Within r2SCAN+D4, CuGeSe$_2$Br (Pmn2$_1$) is found to have a volume of 24.8 Å³/atom. YRh$_2$Zn (P4/mmm) was studied in DFT-r2SCAN, where its volume equals 16.3 Å³/atom.